DFT results

Calculations on the TiBr4/AlH(CH3)2 thermal ALD process for TiAl on Al-terminated γ-TiAl(110) (doses: 10 Pa for 2 s then 100 Pa for 10 s, with 5 s purges) with a mean-field microkinetic model on rev-vdW-DF2 (worse than guessing on published processes) (remark: this model missed its lab check; some by-products' volatility is assumed; saturation is unsure, as dense layers rebuild the surface; by-products leave only because the model's crowding weakens their binding; self-limited growth, off the film's composition, with solid TiC favoured; the outcome rests on a by-product's vapour pressure, which is very unsure) yield a net Al growth per cycle at 200 °C of 4.6 atoms/nm² and a net Ti growth per cycle at 200 °C of 2.0 atoms/nm².
Calculations on the reactant complex of the gas-phase abstraction Nb((CH3)3CN)(N(CH3)2)3 + H → Nb((CH3)3CN)(CH3NCH2)(N(CH3)2)2 + H2 (doublet) with r²SCAN-D4//ωB97X-D3(BJ) (remark: not checked against measurements) yield an enthalpy at 298 K with respect to the infinitely separated reactants of -56.0 kJ/mol.
Calculations on wurtzite ZnO with 25% Be on the cation sublattice ((0001) film, +1% biaxial strain, one Zn36Be12O48 SQS) with GGA-PBEsol (remark: not checked against measurements) yield an open-circuit longitudinal sound velocity along the c axis of 6.78 km/s.
Calculations on the reaction Si-N + H2 → Si-H + H-N of one molecule with one Si-N bond in amorphous phase of Si3N4 (for one representative 1.74 Å Si–N bond, attacked Si coordinated by 4 N, leaving N by 3 Si, at 109° and 130° to the breaking bond) with PBE0-D3(BJ) on r²SCAN+rVV10 geometries (remark: barely checked against measurements; a learned potential made the glass; probably about 0.2 eV too low, to judge by coupled cluster on molecules; the attacked bond doesn't fully break) yield a reaction barrier measured from the free molecule and the empty glass of 2.03 eV and an E_act with respect to the molecule's most favorable state next to the bond of 1.50 eV.
With HSE06-D3(BJ)//r²SCAN+rVV10, we obtain for the reaction Zr* + NH3(g) → Zr(NH3)* at a top Zr atom (originally bonded to 6 F) on β-phase ZrF4(-111) (1.80 nm² surface cell) (remark: not checked against measurements; a state may be metastable) an energy of reaction for ligand uptake of -1.17 eV.
With r²SCAN, we obtain for an O atom (bonded to 1 In and 2 Ga; 3.45 Å from the defect) at an O vacancy holding one H (charge +1; as H on metal; the missing O was bonded to 2 Ga and 1 Zn; nearest metals Ga at 1.8 Å, Ga at 2.1 Å, Zn at 2.7 Å, In at 3.6 Å and In at 3.9 Å) in reduced-density amorphous InGaZnO4 (ρ = 5.24 g cm⁻³) (remark: not checked against measurements; a learned potential made the glass; without the cell's charged background, about 0.2 eV higher per unit of positive charge; with the core hole its sign may differ) an initial-state O 1s core-level shift (CLS) from the mean O binding energy in the defect-free film of 0.16 eV and an O 1s binding energy shift in the initial-state approximation, relative to the same atom without the defect of 0.08 eV.
Calculations on the reaction HF(g) → HF(surface, split or whole) on Si(100)-(2×1):H (one H on each dimer atom) after adsorbing 3.4 HF per nm² (1.18 nm² surface cell) with HSE06//r²SCAN+rVV10 (remark: r2SCAN+rVV10 missed its lab check on metals; a rebuilt layer, which a real surface needn't reach) yield a ΔE_r averaged over coverage from 0 to this value of -1.11 eV and an average ΔE of reaction over the coverage range from 2.5 per nm² to the present coverage of -1.26 eV.
With r²SCAN with HSE06 band edges, we obtain for the point defect W_Al in GaAl7N8 (Cm) (ordered alloy, Wyckoff position 4b, coordinated by 4 N at an average distance of 1.89 Å) (remark: spin-orbit coupling matters here, and is left out; less sure for a partly filled d or f shell; the host's gap may be too narrow) a (2+/+) CTL above the VBM of 2.30 eV, a (2+/+) CTL below the CBM of 2.93 eV, a (+/0) CTL above the VBM of 4.00 eV and a (+/0) CTL below the CBM of 1.23 eV.
Calculations on the bcc W(110) / FeB-type TiSi(010) junction (listed from the bottom up, matched at 9:2 surface cells, strained by up to 2.5%, each crystal's close-packed rows turned from the last one's by 4°) with RPBE (remark: the same calculation in r2SCAN missed its lab check; an idealized interface) yield a work of adhesion between lower W and upper TiSi of 3.51 J m⁻².
Calculations on Y in place of Hf paired with a vacancy of O at the 180° domain wall on (010) in polar orthorhombic (Pca21) Hf0.5Zr0.5O2 (with the tetragonal pattern reversed and the polar layers in register, which is locally Pbca, cations ordered in planes that alternate along c, charge +1, defect at (0, 0, 0) and (-0.25, -0.25, -0.25) of the non-polar parent's cell, 3-fold O site, one defect per 53 Å² of wall, wall moving with oxygen crossing the cation plane) with r²SCAN+rVV10 (remark: not checked against measurements; a lower path may be missing; a well on the path isn't counted; uncorrected for its images' field, which can attract the wall) yield an overall barrier to wall passage through the defect, lower-barrier direction of 0.848 eV and a largest overall uphill energy for the domain wall to get past the defect, harder of the two directions of 1.598 eV.
With transition-state theory on optB88-vdW//r²SCAN+rVV10, we obtain for the reaction HfCp2Me2 → Hf(C5H5)2Me* + Me* (HfCp2Me2 = bis(cyclopentadienyl)dimethylhafnium) on clean TiN(100) (1.16 nm² supercell, gas pressure 10 Pa) (remark: r2SCAN+rVV10 missed its lab check on sticking probabilities; the product can fall back, so it assumes a further step that takes 1 s) a log10 of the net rate per site in s⁻¹ at 150 °C, ignoring competing reactions of -10.5, a log10 of the net rate per site in s⁻¹ at 250 °C, ignoring competing reactions of -11.0, a log10 of the net rate per site in s⁻¹ at 350 °C, ignoring competing reactions of -11.4 and a log10 of the net rate per site in s⁻¹ at 450 °C, ignoring competing reactions of -11.6.
With detailed balance with unit sticking on optB88-vdW//rev-vdW-DF2, we obtain for SiFI3 adsorbed on Si-terminated tetragonal MoSi2(112) (remark: the same calculation in rev-vdW-DF2 missed its lab check on binding energies; an adsorbate has partly split) a log10 of the thermal desorption rate constant k_des in s⁻¹ at 200 °C of -3.8, a log10 of the thermal desorption rate constant k_des in s⁻¹ at 300 °C of -0.4 and a log10 of the thermal desorption rate constant k_des in s⁻¹ at 400 °C of 2.0.
Calculations on the gas-phase reaction Hf(NHtBu)(OMe)3 → Hf(NH2)(OMe)3 + Me2C=CH2 with transition-state theory on CCSD(T)//PBE0-D3(BJ) (remark: not checked against measurements) yield a log10 of the HPL rate constant k∞ in s⁻¹ at 200 °C of -19.0, a log10 of the HPL rate constant k∞ in s⁻¹ at 300 °C of -13.3 and a log10 of the HPL rate constant k∞ in s⁻¹ at 400 °C of -9.3.
Calculations on one Mo atom on unsupported 1H-MoS2 monolayer at 6% biaxial tensile strain with a closest pair of S vacancies split between the two faces with HSE06+rVV10 on r²SCAN+rVV10 geometries (remark: the same calculation in r2SCAN+rVV10 missed its lab check) yield an E_ads at the most favorable site, referenced to the isolated atom, positive for binding of 5.78 eV, a transition-state energy for penetration relative to the free atom of -4.50 eV, an energy at the most stable site relative to an adatom on the pristine sheet of -3.40 eV and a ΔE_TS for passing through the sheet (ref. adatom on pristine sheet) of -2.12 eV.
With r²SCAN+rVV10, we obtain for Hf0.5Zr0.5O2 in the tetragonal P42/nmc structure with Ga replacing 12.5% of the cations, charge-balanced by vacancies on 3.12% of the O sites (+2% biaxial strain relative to the polar phase's (111) plane, lowest-energy orientation for this phase, one Hf14Zr14Ga4O62 SQS cell) (remark: the tetragonal cell is distorted, and is tetragonal only on average) a density of 7.767 g/cm³ and an effective polar phonon frequency of 247 1/cm.
With ωB97X-D3(BJ), we obtain for the gas-phase reaction Al(CH3CH(CH3)O)(CH3)2 + cyclo[OSiH2OSiH2] → Al(OSiH2OSiH2OCH(CH3)2)(CH3)2 (second reactant: a molecular model of a siloxane ring of two Si; surface modeled: silica) (remark: the new group bends back onto the metal, which a surface may not allow; the bond is only partly broken in the product) a r(Al···O) in the product (cleaved bond) of 1.98 Å, a Mayer bond order of the broken Al-O bond in the product of 0.42, a r(Al–O) for the bond formed in the product of 1.75 Å, a BO_Mayer(Al–O) of the new bond in the product of 0.95, a r(Si–O) for the bond formed in the product of 1.69 Å and a BO_Mayer(Si–O) of the new bond in the product of 0.88.
With r²SCAN+rVV10, we obtain for the reaction HF(g) → HF(surface, split or whole) on HF/hydroxylated Y2O3(111) (bixbyite, 2.1 HF per nm² adsorbed on a surface with 3.1 bridging OH per nm²) (1.94 nm² surface cell) (remark: not checked against measurements) a ΔE_r averaged over coverage from 0 to this value of -2.46 eV and an average ΔE of reaction over the coverage range from 1.0 per nm² to the present coverage of -2.51 eV.
With harmonic transition-state theory on r²SCAN+rVV10//rev-vdW-DF2, we obtain for SiH2OC(CH3)(CHC(CH3)(O))* → acac* + SiH2* on Ru(0001) (acac: acetylacetonate) (remark: the same calculation in rev-vdW-DF2 missed its lab check on barriers) a log10 of the forward rate coefficient in s⁻¹ at 200 °C of 8.1, a log10 of the forward rate coefficient in s⁻¹ at 300 °C of 9.1, a log10 of the forward rate coefficient in s⁻¹ at 400 °C of 9.9 and a log10 of the reverse rate constant in s⁻¹ at 300 °C, per site at unit coverages of 8.5.
Calculations on As on Zr's site in Pb2ZrTiO6 (R3m) with r²SCAN with HSE06 band edges (remark: such peaks were too low in GaN; this method missed its lab check on levels) yield an E_em (radiative e⁻ capture, initial charge 0) of 0.96 eV.
Calculations on the Sn_Hf-V_O associate in m-HfO2 (3-fold Hf-coordinated O site, mean distance 2.08 Å, total magnetic moment 1 μB for q = -1 and 0 μB for q = -2) with DD-r²SCAN (remark: such barriers missed their lab check, and real ones can be far lower) yield an electron capture barrier E_b (classical, CCD, initial charge state q = -1) of 0.01 eV and an activation barrier for capture of an electron at charge -1, Marcus model of 0.01 eV.
Calculations on nitrogen substituting for oxygen in amorphous gallium zinc oxide with Ga:Zn = 1:5 (site: O, original bonds: Zn 1.90/1.95/1.99/2.06 Å, Fermi level: CBM, reference states: ½N2 and ½O2) with DD-PBE0 (remark: a learned potential made the glass; not checked against measurements, and a related check on crystals missed; a single hole may be bound too weakly; one site in one model) yield a defect formation energy, q = 0 of 4.61 eV.
With rev-vdW-DF2//PBE0-D3(BJ), we obtain for the gas-phase reaction Al(CH3)ClF → Al(CH3)F + Cl (remark: not checked against measurements) a reaction enthalpy at 298 K of 479.4 kJ/mol.
With r²SCAN, we obtain for Co4SnSb12 (Im-3) (r2SCAN structure) an average carrier speed at the Fermi level of 4.83 ×10⁵ m/s.
With GGA-PBEsol, we obtain for polar o-ZrO2 (Pca21) with 12.5% Y on the cation sublattice, 3.12% compensating vacancies on the O sublattice and sequential dopant filling of neighboring cation planes normal to the a axis (σ = 0, Zr28Y4O62 cell, uniform +P → tetragonal → −P switching) (remark: the polar phase is strongly distorted; includes an atom's hop to another site) a ½ΔP on switching, c-axis component of 31.5 μC/cm².
Calculations on an N atom (in C6H18N3Sn; bonded to 2 C and Sn, and to Ir of the surface; one of 2 alike) of reacted Sn(NMe2)4 (split into C6H18N3Sn (on Ir) and C2H6N (on Ir)) on clean Ir(111) (adsorbate coverage of 0.98 per nm²) with PBEsol ΔSCF on r²SCAN+rVV10 geometries (remark: its lab check passed, but had no case like this; other products may be lower) yield a N 1s core-level binding energy relative to E_F (calibrated against one experimental peak) of 398.73 eV.
With HSE06 on r²SCAN geometries, we obtain for an O atom (bonded to 3 In and 1 Zn; 3.06 Å from the defect) at an O vacancy (charge +2; the missing O was bonded to 2 In and 2 Ga; nearest metals In at 2.2 Å, In at 2.5 Å, Ga at 2.5 Å, Ga at 2.6 Å and In at 3.0 Å) in amorphous multicomponent oxide with In, Ga and Zn cations in a mole ratio of 2:1:1 (remark: such values missed their lab check; a learned potential made the glass; includes a lasting rearrangement of the glass) an oxygen-17 quadrupolar coupling C_Q of 2.73 MHz.
Calculations on water attack on cluster-modeled InP (In(OH)2(H2O)-PH2) with In-P bond rupture in aqueous solution (hydrolysis in pure water, 4 additional explicit water molecules) with LC-ωPBE-D3(BJ)/SMD//B3LYP-D4 (remark: this method missed its lab check; rough, as its top isn't a saddle; the metal has fewer neighbors than in many solids, so may react far more easily than its film; the metal may hold too few waters; ωB97M-V's barriers on metals are below measured ones) yield an effective activation Gibbs energy at 25 °C (maximum rise above the lowest preceding minimum, reactants included) of 103.6 kJ/mol and a decadic logarithm of the Eyring–Polanyi rate per bond in s⁻¹ at 25 °C in neat water of -5.4.
Calculations on gaseous SnH(NH2)3 (name: triamidohydridotin) with binary-encounter-Bethe (BEB) theory on Hartree-Fock orbitals with an ωB97M-V threshold (remark: not checked against measurements) yield a σ_ion (total, electron impact, 10 eV) of 0.114 Å², a σ_ion (total, electron impact, 12 eV) of 0.576 Å², a σ_ion (total, electron impact, 15 eV) of 1.83 Å², a σ_ion (total, electron impact, 20 eV) of 4.31 Å², a σ_ion (total, electron impact, 30 eV) of 7.98 Å² and a σ_ion (total, electron impact, 50 eV) of 11.0 Å².
With transition-state theory on ωB97M-V//r²SCAN+rVV10, we obtain for SiHCl3 adsorbed on Si0.5Ge0.5(100)-2×1 surface with one chlorine atom bonded to each end of every dimer (1.22 nm² supercell, gas pressure 10 Pa) (remark: not checked against measurements; one random arrangement of the alloy) a log10 of the equilibrium fractional coverage of the molecular (non-dissociated) precursor state at 250 °C, ignoring its reactions of -9.6.
Calculations on PH(CF3) → P(CF3) + H (gas phase) with r²SCAN-D4//ωB97X-D3(BJ) (remark: not checked against measurements) yield a bond dissociation energy (BDE) at 0 K of 3.25 eV.
Calculations on the reaction Sc(C2H5)Cl2* → Sc(C2H4)Cl2* + H* on Al/Sc-terminated Al3Sc(111) with r²SCAN+rVV10//rev-vdW-DF2 (remark: the same calculation in rev-vdW-DF2 missed its lab check; the barrier may be too low, as DFT didn't follow the whole path) yield a barrier height from the adsorbed reactant to the transition state of 0.85 eV.
Calculations on an O atom (in MoO2; bonded to Mo, and to 3 Mo of the surface) of the adsorbed product of the step MoO2Cl* → MoO2* + Cl* (earlier: MoO2Cl2 dissociates at its bond to Cl) on clean Mo(110) (adsorbate coverage of 0.89 per nm²) with PBEsol ΔSCF on r²SCAN+rVV10 geometries (remark: its lab check passed, but had no case like this; the product may have lower forms) yield an O 1s core-level binding energy relative to E_F (calibrated against one experimental peak) of 531.14 eV.